According to r2SCAN, a neutral strontium-site vacancy in monoclinic SrAl2O4 (site 2a at 0.25 0.99 0.49, Sr-rich) has a unrelaxed formation energy of 11.55 eV and a change of net moment of 2 μB. At the r²SCAN+rVV10 level, a (001) slab of Ba3BAsS7 (#62) (half a plane of S termination above As) shows a calculated gap at face of 1.65 eV. According to HSE06, the complex formed by a lanthanum-on-hafnium substitution and a zirconium-on-hafnium substitution in ferroelectric orthorhombic HfO2 (remark: the host may rearrange around La_Hf–Zr_Hf(+2); the host may rearrange around La_Hf(+2)) has a binding energy (positive if they attract) (La_Hf(+2) + Zr_Hf(0) → La_Hf–Zr_Hf(+2)) of 0.01 eV. According to r2SCAN, a (001) slab of CaAuZnSi2 (#119) (half a plane of AuZn termination above Si) has a surface energy of 1.26 J/m². At the HSE06 level, a (011) slab of NiSb2F12 (#2) (F termination above F and F, from the bulk band edges) shows an ionization energy of 11.53 eV. According to r2SCAN, BaIrP (P213) has a volume of 22.9 Å³ per atom. At the r2SCAN level, a (100) slab of Sr2Sn (#62) (Sr termination above Sr, from the bulk band edges) shows an ionization energy of 2.27 eV. According to r2SCAN, a (001) slab of SrSmCuS3 (#62) (half a plane of Sr termination above S) has an outer atoms move out from slab middle (Sr) of -0.53 Å. According to r2SCAN, a neutral iron-site vacancy in Sr2Fe3O3Se2 (#55) (site 2a at 0 0 0, Fe-rich) has a unrelaxed formation energy of 1.06 eV and a change of net moment of 4 μB. According to r²SCAN+rVV10, the O–Te antisite pair in TeO2 (#15) (charge: 0) has an energy to exchange two nearby atoms of 5.75 eV. At the HSE06 level, the complex formed by tin on a lattice site and a carbon interstitial defect in diamond cubic Si shows a net spin moment (charge +1) of 1 μB, a net spin moment (charge 0) of 0 μB and a net spin moment (charge -1) of 1 μB. According to r2SCAN, a neutral silver-site vacancy in MnPd12Ag3 (#123) (site 2g at 0 0 0.25, Ag-rich) has a unrelaxed formation energy of 1.62 eV and a change of net moment of 0.5 μB. At the r²SCAN with HSE06 band edges level, an oxygen-on-sulfur substitution in Ag4P2S7 (#15) (site 4e at 0 -0.0 0.25, in the growth that favours it most) (remark: further charges may be stable) shows a formation energy with Fermi level in mid gap of 0.07 eV. At the r2SCAN level, the (001) surface of Sr5Ge2N6 (C2/c) (ending in Sr over N, from the bulk band edges) shows an electron affinity of 0.38 eV. According to r²SCAN with HSE06 band edges, Sr3Al3Ge2SbO14 (#150) (remark: only lower bounds) has a p type limit above valence band of 1.67 eV and a n type limit below conduction band of 1.03 eV. According to r2SCAN, a (100) slab of Sr2FeReO6 (#87) (half a plane of O termination above half a plane of O and Sr2FeReO2) has a tensile surface stress averaged over directions of 0.6 N/m. According to r2SCAN, a (01-12) slab of ordered Hg0.5Cd0.5O (#166) (O termination above HgCd, from the bulk band edges) has an ionization energy of 5.63 eV. According to r²SCAN+rVV10 with HSE06 band edges, a zirconium-on-yttrium substitution in BaYAgSe3 (#63) (in the growth that favours it most) (remark: further charges may be stable) has a formation energy with Fermi level at valence band top (charge +1) of -0.31 eV, a formation energy with Fermi level at valence band top (charge 0) of 1.11 eV and a formation energy with Fermi level at valence band top (charge -1) of 3.48 eV. According to r²SCAN with HSE06 band edges, B vacancy in cubic BAs (F-43m) (remark: further charges may be stable) has a transition level above valence band (0/-1) of 0.77 eV, a transition level below conduction band (0/-1) of 1.06 eV, a transition level above valence band (-1/-2) of 1.24 eV and a transition level below conduction band (-1/-2) of 0.60 eV. According to HSE06, interstitial phosphorus (P_i) diffusion in garnet Y3Al5O12 (singly negative) (remark: In r2SCAN a form with the displaced host atom further from the guest, or the host further rearranged, lies up to 0.3 eV below the lowest compact form) has a migration barrier (in all three dimensions) of 0.81 eV. According to r2SCAN, P migration by the interstitial mechanism in Al2O3 (C2/m) (θ-phase, charge +5) (remark: r2SCAN's barrier changed by +0.41 eV from the smaller supercell to the larger, so it may not be converged in the cell's size; In r2SCAN a form with the displaced host atom further from the guest, or the host further rearranged, lies up to 0.6 eV below the lowest compact form) has a migration barrier (along [0 1 0]) of 2.92 eV, a upper bound on the migration barrier (within the (1 0 0) plane) of 3.32 eV and a upper bound on the migration barrier (in all three dimensions) of 3.68 eV. At the r²SCAN+rVV10 with HSE06 band edges level, a sulfur-site vacancy in In2SeS2 (#164) (remark: further charges may be stable; By its imaginary polar vibration the perfect crystal would distort at 0 K, and these numbers are for the undistorted form) shows a transition level above valence band (+2/+1) of 1.05 eV, a transition level below conduction band (+2/+1) of 0.00 eV, a transition level above valence band (+1/0) of 1.05 eV and a transition level below conduction band (+1/0) of 0.00 eV. At the r2SCAN level, the Sn–Ti antisite pair in orthorhombic Ti3Sn (charge: 0) shows an energy to exchange two nearby atoms of 1.62 eV. At the HSE06 level, a fluorine-on-sulfur substitution in ordered GeSe0.875S0.125 (#2) shows a transition level above valence band (+1/-1) of 1.04 eV and a transition level below conduction band (+1/-1) of 0.38 eV. According to r2SCAN, a substitutionally disordered alloy of V3Ge0.75Ga0.25 (#223) has a mean sizes of spin moments in atomic spheres (V) of 0.72 μB. According to r2SCAN, the (111) surface of Ru2NbIn (Fm-3m) (ending in half a plane of In over Ru) has a work function of 4.33 eV. According to r2SCAN, a (010) slab of Sr6Si2O (#14) (Sr termination above Sr and Si) has an outer atoms move out from slab middle (Sr) of -0.16 Å. At the r²SCAN+rVV10 with HSE06 band edges level, a mercury-site vacancy in ordered Mg0.25Hg0.5Cd0.25Te (#121) shows a transition level above valence band (+2/0) of 0.01 eV, a transition level below conduction band (+2/0) of 1.10 eV, a transition level above valence band (0/-2) of 0.39 eV and a transition level below conduction band (0/-2) of 0.72 eV. According to r2SCAN, a (001) slab of W3B (#63) (W termination above W) has a work function of 4.40 eV. At the HSE06 level, the complex formed by a tin-on-zinc substitution and a tin-on-zinc substitution in B4 ZnO (remark: Sn_Zn–Sn_Zn(+4) may not be converged; shallow levels aren't counted) shows a highest stable charge of 4 e. According to r²SCAN with HSE06 band edges, a scandium-site vacancy in YScO2Se (#11) has a transition level above valence band (-2/-3) of 0.85 eV and a transition level below conduction band (-2/-3) of 2.40 eV. According to r2SCAN, a (102) slab of ErAsTe (#62) (As termination above Te, Te, As and Er, from the bulk band edges) (remark: 4f levels left out) has an ionization energy of 5.10 eV.